First-principles data

PbFI, sheet
functional: evGW0@r2SCAN
calculated minimum direct band gap: 4.632 eV

Cs4TaNb3N8 in P-4, tetragonal
functional: SevenNet-l3i5 (machine-learned potential)
remark: without LO-TO splitting
highest Γ-point phonon frequency: 1039 cm-1

Lu2S2Te in Immm, orthorhombic
functional: v2-sregTM
calculated minimum direct band gap: 2.229 eV

Pb5S2SeTe2 in I4mm, +1.6% biaxial strain in the (110) plane
functional: MACE-MPA-0 (machine-learned potential)
E_strain: 3.699 meV per atom
direction-averaged in-plane stress σip (positive for tension): 1.106 GPa

CoZn3 in I4/mmm, tetragonal
functional: HSE
average DOS within approximately ±0.2 eV of the Fermi level: 0.347 states/eV per atom
mean Fermi speed: 5.993 10⁵ m/s

Pb3SiC in Cm, monoclinic
functional: GGA-PBEsol
E_f: 0.77 eV/atom

Mo3Co2Cu3 in R32, rhombohedral, in the Mo3Rh2Cu3 lattice
functional: r²SCAN
speed of sound (shear waves, polycrystal): 2.398 km/s
θD from the mean sound velocity: 333.6 K

Nb6Si2BC in C2/m
functional: r²SCAN
ρ: 7.218 g/cm³
⟨dNN⟩: 2.283 Å
unit cell dimension a: 10.39 Å
b lattice parameter: 3.367 Å
length of lattice vector c: 8.367 Å
lattice angle β of the conventional cell: 90.15 degrees